First-principles data

r2SCAN gives BaYScO4 (#62) an energy offset between the first and second valence bands of 0.00 eV.
r²SCAN shifted to the HSE06 gap gives Sr3AlO4F (#140) a long-wavelength limit of the optical refractive index n∞ of 1.75, an ε_inf of 3.07, a 589 nm refractive index of 1.77, a birefringence Δn at long wavelengths of 0.009, a birefringence at 589 nm of 0.010 and an Abbe number Vd of 53.
r2SCAN predicts that MgAgZn (Imma) has a cell volume per atom of 17.4 Å³/atom.
r2SCAN predicts that FeCo2CuN (#123) has a 3d-projected local density of states at the Fermi level per eV per iron atom of 0.98, a 3d-projected local density of states at the Fermi level per eV per cobalt atom of 0.65, a 3d-projected local density of states at the Fermi level per eV per copper atom of 0.19 and a 2p-projected local density of states at the Fermi level per eV per nitrogen atom of 0.14.
r²SCAN+rVV10 predicts that Na3TlCe2Se6 (#12) has a Vzz(Tl) of 6.74 ×10²¹ V/m² and a η of the EFG at Tl of 0.19.
r²SCAN+rVV10 predicts that Ti2AsSe6 (#12) has a second-order elastic constant C44 of 22.4 GPa, a second-order elastic constant C55 of 27.8 GPa, a second-order elastic constant C66 of 20.5 GPa, a second-order elastic constant C15 of 17.0 GPa, a second-order elastic constant C25 of 8.2 GPa and a second-order elastic constant C35 of 25.0 GPa.
r2SCAN gives Pd5Cu2Bi (#139) a lightness in the CIE L*a*b* color space of 84, an a* coordinate in CIELAB color space of -1, a b* of 4 and a C* value in CIELAB color space of 4.
r2SCAN predicts that Ac2PuN4 (#139) has a theoretical Eg (insulating spin channel) of 1.50 eV.
r²SCAN+rVV10 predicts that C20H12Cl4N2O2 (#2) has a Vzz(O) of 14.9 ×10²¹ V/m², a η of the EFG at O of 0.44, an absolute value of eQV_zz/h at the oxygen nucleus of 9.23 MHz, a position of the highest-frequency peak in the oxygen NQR spectrum of 2.67 MHz, a Vzz(N) of -6.96 ×10²¹ V/m² and a η of the EFG at N of 0.27.
r2SCAN predicts that Y2HfNbN4 (#10) has a mean atoms-in-molecules (AIM) charge on Y of 1.81 e, a mean atoms-in-molecules (AIM) charge on Hf of 2.20 e, a mean atoms-in-molecules (AIM) charge on Nb of 1.88 e and a mean atoms-in-molecules (AIM) charge on N of -1.92 e.
r2SCAN predicts that YNi4Pd (#216) has an Y 4d orbital occupancy per atom of 2.3, an Y 4d-band center vs. EF (occupied states) of -2.62 eV, a Ni 3d orbital occupancy per atom of 8.8, a Ni 3d-band center vs. EF (occupied states) of -1.72 eV, a Pd 4d orbital occupancy per atom of 9.4 and a Pd 4d-band center vs. EF (occupied states) of -2.65 eV.
r²SCAN+rVV10 predicts that Ca2Sc2Bi2P (I4/mmm) has a mean atoms-in-molecules (AIM) charge on Ca of 1.41 e, a mean atoms-in-molecules (AIM) charge on Sc of 1.53 e, a mean atoms-in-molecules (AIM) charge on Bi of -1.87 e and a mean atoms-in-molecules (AIM) charge on P of -2.12 e.
r2SCAN predicts that Ir2Zn5 (#15) has a lightness in the CIE L*a*b* color space of 78, an a* coordinate in CIELAB color space of -2, a b* of 5 and a C* value in CIELAB color space of 5.
r2SCAN predicts that YbAu2Si2 (#139) has a N(EF) of 0.41 per eV per atom.
r²SCAN+rVV10 predicts that Na3PaI2Cl6 (C2/m) has an E_f of -1.89 eV per atom.
r2SCAN gives Ca2TiRuO6 (#14) a Ti 3d orbital occupancy per atom of 2.1, a Ti 3d-band center vs. EF (occupied states) of -5.03 eV, a Ru 4d orbital occupancy per atom of 5.9, a Ru 4d-band center vs. EF (occupied states) of -4.30 eV, an O 2p orbital occupancy per atom of 5.0 and an O 2p-band center vs. EF (occupied states) of -4.37 eV.
r2SCAN predicts that ZrCo3B2 (#166) has an average Bader volume of Zr of 12.2 Å³, an average Bader volume of Co of 10.8 Å³ and an average Bader volume of B of 7.8 Å³.
r2SCAN predicts that MgRh2PdB (#123) has an absolute value of eQV_zz/h at the boron nucleus of 0.380 MHz and a position of the highest-frequency peak in the boron NQR spectrum of 0.190 MHz.
r2SCAN gives Ba2Ag3AlGe4 (#115) a Vzz(Ba) of 3.54 ×10²¹ V/m², a η of the EFG at Ba of 0.77, an absolute value of eQV_zz/h at the barium nucleus of 20.2 MHz, a position of the highest-frequency peak in the barium NQR spectrum of 11.1 MHz, a Vzz(Al) of -0.96 ×10²¹ V/m² and a η of the EFG at Al of 0.00.
r2SCAN predicts that Ca3Y2Mg4 (#164) has a mean atoms-in-molecules (AIM) charge on Ca of 1.18 e, a mean atoms-in-molecules (AIM) charge on Y of 0.52 e and a mean atoms-in-molecules (AIM) charge on Mg of -1.15 e.
HSE06 predicts that Be2(BO3)(OH) (#61) has a theoretical direct band gap of 7.78 eV and a theoretical Eg (with SOC) of 7.78 eV.
r²SCAN+rVV10 predicts that K2BaHgAs2 (#26) has a mean atoms-in-molecules (AIM) charge on K of 0.73 e, a mean atoms-in-molecules (AIM) charge on Ba of 1.32 e, a mean atoms-in-molecules (AIM) charge on Hg of -0.19 e and a mean atoms-in-molecules (AIM) charge on As of -1.30 e.
r2SCAN gives UAs2 (#129) a U-site μ_spin magnitude (incl. SOC) of 1.69 μB.
r²SCAN+rVV10 predicts that La4AsP2 (Cmcm) has a 5d-projected local density of states at the Fermi level per eV per lanthanum atom of 0.71, a 4f-projected local density of states at the Fermi level per eV per lanthanum atom of 0.066, a 4s-projected local density of states at the Fermi level per eV per arsenic atom of 0.005, a 4p-projected local density of states at the Fermi level per eV per arsenic atom of 0.056 and a 3p-projected local density of states at the Fermi level per eV per phosphorus atom of 0.053.
r2SCAN predicts that RbO2H2F (#113) has a Rb 4p orbital occupancy per atom of 6.0, a centre of gravity of the occupied Rb 4p states with respect to the top of the valence band of -8.18 eV, an O 2p orbital occupancy per atom of 4.5, a centre of gravity of the occupied O 2p states with respect to the top of the valence band of -3.09 eV, a H 1s orbital occupancy per atom of 0.3 and a centre of gravity of the occupied H 1s states with respect to the top of the valence band of -6.10 eV.
r²SCAN+rVV10 predicts that C14H12BrNO2 (#7) has an E_above_hull of 265 meV per atom, a cohesion energy of 5.04 eV per atom and a ρ of 1.72 g cm⁻³.
r²SCAN+U predicts that RbVF4·2H2O (#15) has a Vzz(Rb) of 4.07 ×10²¹ V/m², a η of the EFG at Rb of 0.32, an absolute value of eQV_zz/h at the rubidium nucleus of 13.1 MHz, a position of the highest-frequency peak in the rubidium NQR spectrum of 6.68 MHz, a Vzz(V) of -8.42 ×10²¹ V/m² and a η of the EFG at V of 0.06.
r²SCAN+rVV10 gives Ba7AsS5 (#63) a mean atoms-in-molecules (AIM) charge on Ba of 1.35 e, a mean atoms-in-molecules (AIM) charge on As of -1.92 e and a mean atoms-in-molecules (AIM) charge on S of -1.48 e.
r2SCAN gives La3Ru2Zn9 (Immm) a real part of the dielectric constant at a wavelength of 633 nm of -10 and an imaginary part of the relative permittivity at 633 nm of 21.
r2SCAN predicts that LaYS2 (P4/mmm) has a spectral width of the indefinite-permittivity range of 0.00 eV and an absorptive part ε2 of the interband dielectric function averaged from 800 to 2500 nm of 3.2.
r²SCAN shifted to the HSE06 gap predicts that BaAsF5 (#57) has a long-wavelength limit of the optical refractive index n∞ of 1.57, an ε_inf of 2.46, a 589 nm refractive index of 1.58, a birefringence Δn at long wavelengths of 0.050, a birefringence at 589 nm of 0.052 and an Abbe number Vd of 53.
r²SCAN+U shifted to the HSE06 gap gives Ba2MnPoO6 (Fm-3m) a long-wavelength limit of the optical refractive index n∞ of 3.25, an ε_inf of 10.5, a 589 nm refractive index of 2.66, an energy at which direct absorption first reaches 1 per micrometre of 1.08 eV, a theoretical blueshift of the absorption onset from the bandgap of 0.00 eV and an energy at which direct absorption first reaches 10 per micrometre of 1.24 eV.